{"compound": "silanol-terminated SiO2 (α-cristobalite, (101) face) with 4.9 single ≡Si–OH sites per nm²", "system": "Si atom (in C2H6NSi; bonded to H, N and C, and to O of the surface) of the adsorbed product of the step O-SiH(NMe2)2* → O-SiH(NMeCH2)* + HNMe2 (earlier: SiH(NMe2)3 binds at O-H and loses NMe2 as HNMe2), coverage 0.61 per nm²", "method": "HSE06 ΔSCF on r2SCAN+rVV10 geometries", "remark": "its lab check passed, but had no case like this; the product may have lower forms", "Si 2p3/2 BE (vs. E_vac of the adsorbate-free surface, one-point calibration to experiment) [eV]": 107.60, "Si 2p3/2 binding energy shift relative to the substrate peak [eV]": -1.09}
{"compound": "Si(100)-(2×1) with the dangling bond of every dimer atom saturated by one H", "system": "surface Si atom (bonded to 2 H and 2 Si; 0.1 Å above the adsorbate-free surface's top heavy atom) beside reacted AlHMe2 (inserted into a surface Si-Si bond), coverage 0.85 per nm²", "method": "PBEsol ΔSCF on r2SCAN+rVV10 geometries", "remark": "its lab check passed, but had no case like this; other products may be lower", "Si 2p3/2 BE (vs. E_vac of the adsorbate-free surface, one-point calibration to experiment) [eV]": 104.76, "Si 2p3/2 binding energy shift relative to the substrate peak [eV]": 0.77}